Computed values

A Si dangling bond (backed by three Si, a centre of the Pb family) near the interface of SiO₂/Si(001) interface (0.9 Å into the Si from interface 1, total charge 0, reaction: Si-H + HF → Si-F + H2) was studied in RPBE (remark: one path at one site in one model; not checked against measurements), where its energy of the reaction's starting structure, taking the isolated uncharged passivated site plus HF in vacuum as zero equals 0.52 eV, its transition-state energy relative to the isolated neutral passivated site and gas-phase HF equals 1.76 eV, its energy of the final configuration relative to an isolated uncharged passivated centre and one HF molecule in vacuum equals -0.36 eV and its ΔE_rxn (separated reactants → separated products) equals -0.75 eV.